Computed values

Formula & Space group & System & lab value & Theory & Result \\
\hline
TiSn9O20 & C2/m & - & - & r2SCAN & calculated density 6.66 g cm⁻³; energy relative to competing phases 11 meV/atom; energy of cohesion 4.99 eV atom⁻¹ \\
LiCeTiO4 & P4/nmm & - & - & r2SCAN & calculated density 5.08 g cm⁻³; energy relative to competing phases 29 meV/atom; energy of cohesion 6.37 eV atom⁻¹; density of states at the Fermi energy 0.25 per eV per atom \\
MnNb3S6 & P6_322 & - & density 4.78 g/cm³ (X-ray) & r2SCAN & calculated density 4.73 g cm⁻³; energy relative to competing phases -17 meV/atom; energy of cohesion 5.35 eV atom⁻¹; density of states at the Fermi energy 0.33 per eV per atom \\
NbV2S & I-42m & - & - & r2SCAN & calculated density 6.78 g cm⁻³; energy relative to competing phases 127 meV/atom; energy of cohesion 5.24 eV atom⁻¹; density of states at the Fermi energy 0.61 per eV per atom \\
D019 Ti3In & - & - & - & r²SCAN+rVV10 & calculated density 5.92 g cm⁻³; energy relative to competing phases 6 meV/atom; energy of cohesion 4.53 eV atom⁻¹; density of states at the Fermi energy 0.55 per eV per atom \\
Li4Fe2Si3O10 & C2/c & - & - & r²SCAN+U & calculated density 3.08 g cm⁻³; energy relative to competing phases 24 meV/atom \\
Ga2SiS & I-42d & - & - & r2SCAN & calculated density 3.85 g cm⁻³; energy relative to competing phases 51 meV/atom; energy of cohesion 3.66 eV atom⁻¹ \\
NaCaIn4 & P-6m2 & - & - & r2SCAN & calculated density 5.41 g cm⁻³; energy relative to competing phases -2 meV/atom; energy of cohesion 2.55 eV atom⁻¹; density of states at the Fermi energy 0.38 per eV per atom \\
Ti6AuIn & Pm-3 & - & - & r2SCAN & calculated density 7.24 g cm⁻³; energy relative to competing phases 15 meV/atom; energy of cohesion 4.52 eV atom⁻¹; density of states at the Fermi energy 0.93 per eV per atom \\
Sc3RhSi3 & Pnma & - & - & PBEsol & calculated density 4.57 g cm⁻³; energy relative to competing phases -11 meV/atom; density of states at the Fermi energy 0.56 per eV per atom \\
BaGe4O9 & P-6c2 & - & BaGe4O9 (hexagonal): density 5.09 g/cm³ & r2SCAN & calculated density 4.78 g cm⁻³; energy relative to competing phases 22 meV/atom; energy of cohesion 5.16 eV atom⁻¹ \\
BaMg6Zn2 & P2/m & - & - & vdW-DF-cx & calculated density 3.02 g cm⁻³; energy relative to competing phases 114 meV/atom; density of states at the Fermi energy 0.65 per eV per atom \\
Hf2NbMn3 & Amm2 & - & - & r2SCAN & calculated density 10.09 g cm⁻³; energy relative to competing phases 45 meV/atom; energy of cohesion 4.92 eV atom⁻¹; density of states at the Fermi energy 0.87 per eV per atom \\
LaNi5Si2 & Immm & - & - & r2SCAN & calculated density 7.32 g cm⁻³; energy relative to competing phases 59 meV/atom; energy of cohesion 5.08 eV atom⁻¹; density of states at the Fermi energy 0.51 per eV per atom \\
ordered ZnTe0.75S0.25 & R3m & - & - & r2SCAN & calculated density 5.35 g cm⁻³; energy relative to competing phases 58 meV/atom; energy of cohesion 2.57 eV atom⁻¹ \\
BaCaPb & Pnma & - & - & r²SCAN+rVV10 & calculated density 5.57 g cm⁻³; energy relative to competing phases -53 meV/atom; energy of cohesion 3.30 eV atom⁻¹ \\
Zr3GeO8 & P-43m & - & - & r2SCAN & calculated density 6.06 g cm⁻³; energy relative to competing phases -3 meV/atom; energy of cohesion 6.91 eV atom⁻¹ \\
CaCu4In & F-43m & - & - & r2SCAN & calculated density 7.33 g cm⁻³; energy relative to competing phases 18 meV/atom; energy of cohesion 3.53 eV atom⁻¹; density of states at the Fermi energy 0.43 per eV per atom \\
TiSnO4 & Cmmm & no spin & - & r2SCAN & calculated density 5.67 g cm⁻³; energy of cohesion 5.79 eV atom⁻¹ \\
Tl2TiO3 & Pnma & - & - & r²SCAN+U & calculated density 7.18 g cm⁻³; energy relative to competing phases -46 meV/atom \\
CaAl2Se2S2 & R-3m & - & - & r²SCAN+rVV10 & calculated density 3.09 g cm⁻³; energy relative to competing phases 64 meV/atom; energy of cohesion 4.50 eV atom⁻¹ \\
Sc3Co4P4 & Immm & - & - & PBEsol & calculated density 5.86 g cm⁻³; energy relative to competing phases -12 meV/atom; density of states at the Fermi energy 0.53 per eV per atom \\
Ag2MgSnS4 & P-42m & - & - & r2SCAN & calculated density 4.24 g cm⁻³; energy relative to competing phases 22 meV/atom; energy of cohesion 3.47 eV atom⁻¹ \\
FeIr5 & C2/m & - & - & r2SCAN & calculated density 20.22 g cm⁻³; energy relative to competing phases 33 meV/atom; energy of cohesion 6.77 eV atom⁻¹; density of states at the Fermi energy 0.79 per eV per atom \\
Fe8Si & I4/mmm & - & - & r2SCAN & calculated density 7.47 g cm⁻³; energy relative to competing phases 80 meV/atom; energy of cohesion 4.70 eV atom⁻¹; density of states at the Fermi energy 0.58 per eV per atom \\
YTaRu2 & Fm-3m & - & - & r2SCAN & calculated density 11.36 g cm⁻³; energy relative to competing phases 88 meV/atom; energy of cohesion 6.52 eV atom⁻¹; density of states at the Fermi energy 0.14 per eV per atom \\
Pd4Au3Ga & I4/mmm & - & - & r2SCAN & calculated density 14.27 g cm⁻³; energy relative to competing phases 15 meV/atom; energy of cohesion 3.96 eV atom⁻¹; density of states at the Fermi energy 0.16 per eV per atom \\
perovskite CaCrO3 & - & - & - & r2SCAN & calculated density 4.45 g cm⁻³; energy relative to competing phases 33 meV/atom; energy of cohesion 5.50 eV atom⁻¹ \\
V3MoO6 & R3 & - & - & r2SCAN & calculated density 5.56 g cm⁻³; energy relative to competing phases 34 meV/atom; energy of cohesion 6.09 eV atom⁻¹ \\
B32 NaTl & - & - & - & r2SCAN & calculated density 7.23 g cm⁻³; energy relative to competing phases -17 meV/atom; energy of cohesion 1.75 eV atom⁻¹; density of states at the Fermi energy 0.25 per eV per atom \\
CsSrHg4 & P6/mmm & - & - & r2SCAN & calculated density 8.13 g cm⁻³; energy relative to competing phases 11 meV/atom; energy of cohesion 1.13 eV atom⁻¹; density of states at the Fermi energy 0.63 per eV per atom \\
LiGeSbSe3 & P1 & - & - & r²SCAN+rVV10 & calculated density 5.19 g cm⁻³; energy relative to competing phases 29 meV/atom; energy of cohesion 3.30 eV atom⁻¹ \\